Simulation summary

At the PET-OMat-S+D3(BJ) (machine-learned potential) level, Ga₃Al₃TeSe₂S₃ (space group P31m, no. 157) ((0001) in-plane biaxial strain of +2%) shows a lowest q = 0 optical phonon frequency ν_opt (minus sign if imaginary) of 70.11 cm^-1.
At the DFT (PBEsol) level, Rb₂SnHg₂Te₄ (space group C2/m, no. 12) shows an elastic Debye temperature θ_D of 134.5 K.